Simulation summary

When gaseous Mg(SH) (name: (sulfanyl)magnesium) is calculated with ωB97X-D3(BJ), the Mg–S interatomic distance is 2.307 Å.